DFT results

Crystal & Space group & System & Functional & avg. NN distance r_NN [Å] & z_max − z_min of the slab's atomic positions [Å] & Minimum nearest-neighbour distance [Å] \\
\hline
Y2RuIn3 & P63/mmc & (10-10)-oriented surface, thickness t = 15.0 Å & DFT (r2SCAN) & 2.957 & 13.81 & 2.742 \\
TiAg4 & I4/m & (100)-oriented surface, thickness t = 9.6 Å & DFT (r2SCAN) & 2.818 & 8.970 & 2.795 \\
ThAu2Si2 & I4/mmm & (100)-oriented surface, thickness t = 6.5 Å & DFT (r2SCAN) & 2.597 & 4.594 & 2.329 \\
ZnBi2F8 & C2/m & (010)-oriented surface, thickness t = 11.0 Å & hybrid DFT (HSE06) & 2.120 & 9.880 & 1.979 \\
MgC2 & P42/mnm & (100)-oriented surface, thickness t = 15.7 Å & hybrid DFT (HSE06) & 1.553 & 14.61 & 1.242 \\
LuVO3 perovskite & - & (100)-oriented surface, thickness t = 8.3 Å & hybrid DFT (HSE06) & 1.991 & 7.294 & 1.863 \\
Rh5NiIn6 & P2/m & (001)-oriented surface, thickness t = 6.8 Å & DFT (r2SCAN) & 2.709 & 4.849 & 2.631 \\
Hf2Ti2C3N & R-3m & (11-20)-oriented surface, thickness t = 4.7 Å & DFT (r2SCAN) & 2.140 & 3.242 & 2.036 \\